Calculated properties

PBE0-D3(BJ) gives gaseous SnF4(NMe3) a shortest Sn-F distance (centre to ligand) of 1.898 Å, a longest Sn-F distance (centre to ligand) of 1.917 Å, a Sn-N distance (centre to ligand) of 2.266 Å, an intrinsic atomic orbital charge on the central Sn of 2.10 e and a Bader charge on the central Sn of 2.69 e.
rev-vdW-DF2 gives Ni(cyclo[CCHCHCHCH])(CH2CHCH2) adsorbed on Al/Ni-terminated NiAl(110) precovered with 0.6 Ni(Cp) per nm² (A = 1.64 nm²) a net Bader charge on the adsorbate of -0.98 e, a work function change on adsorption of -0.42 eV and a highest harmonic wavenumber of the adsorbate of 3126 cm-1.
r2SCAN-D4//ωB97X-D3(BJ) predicts that the gas-phase dissociative electron attachment e⁻ + Rh(hfac)(CO)2 → Rh(hfac)(CO)⁻ + CO (hfac: hexafluoroacetylacetonato) (remark: not checked against measurements) has a thermochemical threshold energy at 0 K of 0.03 eV.
r2SCAN ΔSCF predicts that a Zn atom (with a share of the trapped electrons; neighbours O at 1.93, 1.94 and 2.04 Å; nearest metal In at 2.82 Å; 1.92 Å from the defect) at an O vacancy (charge 0; the missing O was bonded to 3 In and 1 Zn; nearest metals Zn at 1.9 Å, In at 2.1 Å, In at 2.2 Å, In at 2.7 Å and Zn at 3.3 Å) in amorphous In-Zn oxide (In:Zn = 1:1) (remark: not checked against measurements; a learned potential made the glass; the structure isn't a minimum in HSE06; it may ionize in a larger cell) has a core-level Zn 2p binding-energy shift (relative to its element's mean in the defect-free film) of -0.12 eV.
PBEsol ΔSCF on r2SCAN+rVV10 geometries predicts that a surface O atom (bonded to 3 Hf, and to Hf of the adsorbate; 1.2 Å below the adsorbate-free surface's top heavy atom) beside the adsorbed product of the step O-H* + Hf(OtBu)4 → O-Hf(OtBu)3* + tBuOH on hydroxyl-covered monoclinic HfO₂(-111) with OH densities of 2.3 nm⁻² (terminal) and 2.3 nm⁻² (bridging) (surface coverage 0.76 nm⁻²) (remark: its lab check passed, but had no case like this; the product may have lower forms) has a core-level O 1s binding energy (from the vacuum level of the adsorbate-free surface, calibrated to one measured line) of 535.39 eV and a core-level O 1s binding-energy shift (relative to the substrate's own line) of 0.04 eV.
ωB97M-V//ωB97X-D3(BJ) predicts that the gas-phase dissociation SiMe3(NCO) → SiMe3 + NCO (remark: not checked against measurements) has a bond dissociation energy at 0 K of 5.42 eV.
B3LYP-D4/C-PCM with 12 explicit outer waters predicts that the [Ru(C₄H₄NO₂)(H₂O)₅]2+ cation in aqueous media (octahedral, doublet, ligand bound by 1 amide N; ligand, in any protonation state: succinimidate) has a mean bond length from Ru to the ligand's amide N of 2.079 Å, a mean bond length from Ru to water of 2.053 Å, a number of hydrogen bonds donated to the outer waters of 8 and a number of hydrogen bonds accepted from the outer waters of 3.
optB88-vdW//rev-vdW-DF2 predicts that SiF₃CH₃ dissociation into CH₃ and SiF₃ on the Si-terminated (011) surface of PtSi (lattice axes b < a < c) (remark: not checked against measurements) has a reaction energy (each species adsorbed separately) of -1.03 eV.
PBE0-D3(BJ)/SMD//B3LYP-D4 with no outer waters predicts that the reaction of [Ni(H₂O)₆]²⁺ with C₄H₄O₄²⁻ in water to give [Ni(C₄H₄O₄)(H₂O)₅] and H₂O (ligand, in any protonation state: succinate) (remark: the same calculation in ωB97M-V/SMD missed its lab check; the method's mean absolute error on like measurements is 8.8 log units) has a log10 of the binding constant at 25 °C of 14.2.
PBEsol (partly with r2SCAN force constants) + T-matrix and Boltzmann transport gives W on In's site in ZnInGaO4 (space group R3m) (ordered model, charge +3, no free-carrier scattering, 1e20 defects/cm³, averaged over directions) (remark: the same calculation in r2SCAN missed its lab check on dopants that give free carriers; the change in the bonds probably reaches beyond the atoms calculated; the real, disordered material conducts heat much less well) a lattice thermal conductivity at 300 K (with only the defect's mass change) of 21.5 W/(m K).
hybrid DFT (HSE06) gives As substituting for Si complexed with a native O interstitial in quartz (SiO₂) (space group #154) (ground-state configuration in each charge state) (remark: not checked against measurements) a lowest principal value of the elastic dipole (positive if it expands the crystal) (charge -1, Fermi level at the valence band top) of -0.9 eV, a middle principal value of the elastic dipole (positive if it expands the crystal) (charge -1, Fermi level at the valence band top) of 7.3 eV and a highest principal value of the elastic dipole (positive if it expands the crystal) (charge -1, Fermi level at the valence band top) of 9.8 eV.
r2SCAN with semicore states gives an O atom (bonded to 1 In, 1 Ga and 1 Zn at 1.86 to 2.15 Å) in a-InGaZnO (In:Ga:Zn = 1:3:6) (melt-quench model no. 1, without defects) (remark: such values missed their lab check; a learned potential made the glass) a quadrupole coupling C_Q of ¹⁷O of 4.05 MHz.
r2SCAN-D4//ωB97X-D3(BJ) predicts that gaseous Mo(NtBu)Br (name: bromo(tert-butylimido)molybdenum) (remark: not checked against measurements) has a vertical ionization energy of 7.83 eV, an adiabatic ionization energy of 7.21 eV, a vertical electron affinity of 0.86 eV, an adiabatic electron affinity of 0.93 eV and an anion vertical detachment energy of 0.94 eV.
rev-vdW-DF2 gives TaCp(CO)4 adsorbed on Si-terminated TaSi2(10-12) (remark: this method missed its lab check; the surface itself rearranges) an adsorption energy (negative if bound) of -1.18 eV and a formation energy (against Ta(s), CH4(g), H2O(g) and H2(g)) of 11.79 eV.
scalar-relativistic r2SCAN predicts that an isolated pair of neutral Cu and Br atoms (lowest electronic state found) has a highest occupied orbital energy (0.25 Å apart) of -2.42 eV, a highest occupied orbital energy (0.3 Å apart) of -2.60 eV, a highest occupied orbital energy (0.35 Å apart) of -5.28 eV, a highest occupied orbital energy (0.4 Å apart) of -4.31 eV, a highest occupied orbital energy (0.45 Å apart) of -3.64 eV and a highest occupied orbital energy (0.5 Å apart) of -2.73 eV.
RPBE + transition-state theory with r2SCAN vibrations gives an adatom of aluminum on the C2/m CuAl(20-1) surface with a top layer of both aluminum and copper (surface atoms displaced to the most stable 1×1 structure found, β = 125° setting) (remark: the same calculation in r2SCAN missed its lab check on pure metals' adatoms; this form of the face wouldn't be stable in equilibrium) a log10 of the defect's own diffusion coefficient in cm²/s at 300 °C (along [0-10]) of -6.5, a log10 of the surface mass-transport diffusivity δD in cm³/s at 100 °C (along [0-10], stoichiometric crystal) of -18.6, a log10 of the surface mass-transport diffusivity δD in cm³/s at 300 °C (along [0-10], stoichiometric crystal) of -15.6 and a log10 of the surface mass-transport diffusivity δD in cm³/s at 400 °C (along [0-10], stoichiometric crystal) of -14.7.